Calculated properties

According to DFT-PBEsol, orthorhombic PtSi₂Ta in #31 has a V/N of 15.6 Å^3/atom.